First-principles data

## Sc17B36Te (space group R-3m)
DFT-r2SCAN results
B<sub>0</sub>: 190 GPa